Within HSE06 + SOC, triclinic Ge3Si13 (P1, No. 1) is found to have an undoped Seebeck coefficient along the best-conducting direction at 600 K of -106 μV K⁻¹, an undoped Seebeck coefficient along the best-conducting direction at 900 K of -42 μV K⁻¹, a 600 K undoped thermopower along the axis of second-highest σ of -147 μV K⁻¹, a 900 K undoped thermopower along the axis of second-highest σ of -67 μV K⁻¹, a zero-doping Seebeck coefficient at 600 K in the third most conductive principal direction of -124 μV K⁻¹ and a zero-doping Seebeck coefficient at 900 K in the third most conductive principal direction of -9 μV K⁻¹.